Calculated properties

1. bare amorphous Al2O3, tricarbonyl(trimethylenemethane)ruthenium adsorbed, 1.11 nm² cell: transition-state theory on ωB97M-V//r²SCAN+rVV10 (remark: not checked against measurements; one patch of a glass that a learned potential made; the adsorbed molecule has a nearly broken bond) Arrhenius desorption activation energy of the intact molecule at 250 °C 1.26 eV, decadic logarithm of the molecular desorption rate constant in s⁻¹ at 150 °C 3.0, decadic logarithm of the molecular desorption rate constant in s⁻¹ at 250 °C 6.0, decadic logarithm of the molecular desorption rate constant in s⁻¹ at 350 °C 7.9, decadic logarithm of the molecular desorption rate constant in s⁻¹ at 450 °C 9.3